Simulation summary

When Ag2MnSiO4 (space group P-3m1) (under +3% of biaxial strain in the (0001) plane (on the ordered crystal's own axes)) is calculated with PBEsol, the lattice constant a is 2.845 Å and the lattice constant c is 15.84 Å.